Task: estimate the PET-MAD-S 1.6 (machine-learned potential) result for BrCl₄INa₂S [No. 79] (remark: doubtful: the cell is unstable against strain in DFT).
Answer: elastic modulus C11 28.38 GPa, elastic modulus C12 11.65 GPa, elastic modulus C13 3.87 GPa, elastic modulus C33 46.98 GPa and elastic modulus C44 -20.73 GPa

Q: What does rVV10 give for AlS₆Sb₂Sc [No. 160] (remark: doubtful: the cell is unstable against strain in DFT)?
A: The elastic modulus C11 is -161.0 GPa, the elastic modulus C12 is 299.9 GPa, the elastic modulus C13 is 18.42 GPa, the elastic modulus C33 is 44.98 GPa and the elastic modulus C44 is -3.31 GPa.

Task: estimate the PET-OMAD-S (machine-learned potential) result for Cs₂NbO₆Ta [No. 160] (remark: doubtful: the cell is unstable against strain in DFT).
Answer: elastic modulus C11 174.2 GPa, elastic modulus C12 56.25 GPa, elastic modulus C13 13.12 GPa, elastic modulus C33 190.5 GPa and elastic modulus C44 10.22 GPa

Q: What does PET-MAD-S 1.6 (machine-learned potential) give for NaAlSbH [R3m]?
A: The elastic modulus C11 is 70.53 GPa, the elastic modulus C12 is 20.64 GPa, the elastic modulus C13 is 12.38 GPa, the elastic modulus C33 is 55.60 GPa and the elastic modulus C44 is -4.21 GPa.

Q: What does PET-OMat-S (machine-learned potential) give for S₄SnZn₃ [No. 121] (remark: doubtful: the cell is unstable against strain in DFT)?
A: The elastic modulus C11 is 72.10 GPa, the elastic modulus C12 is 51.28 GPa, the elastic modulus C13 is 50.73 GPa, the elastic modulus C33 is 62.55 GPa and the elastic modulus C44 is -434.2 GPa.

Q: What does PET-MAD-S 1.6 (machine-learned potential) give for Ge₂Ta₃Zr [No. 107]?
A: The elastic modulus C11 is 175.3 GPa, the elastic modulus C12 is 184.4 GPa, the elastic modulus C13 is 91.54 GPa, the elastic modulus C33 is 331.7 GPa and the elastic modulus C44 is 53.95 GPa.

Task: estimate the DFT (PBEsol) result for BaCdLi₂Sb₂ [No. 12] (remark: doubtful: the cell is unstable against strain in DFT).
Answer: elastic modulus C11 80.67 GPa, elastic modulus C12 24.65 GPa, elastic modulus C13 19.64 GPa, elastic modulus C33 76.87 GPa and elastic modulus C44 20.64 GPa

Task: estimate the MACE-MPA-0+D3(BJ) (machine-learned potential) result for SrCuP [F-43m] (remark: doubtful: the cell is unstable against strain in DFT).
Answer: elastic modulus C11 97.17 GPa, elastic modulus C12 39.17 GPa and elastic modulus C44 -66.44 GPa